Calculated properties

## Co2Fe4TeSe5 (P-6m2)
DFT (r2SCAN) results
formation energy: -0.2 eV/atom

## Zr4N5 (C2/m)
DFT (PBEsol) results
formation energy: -1.7 eV/atom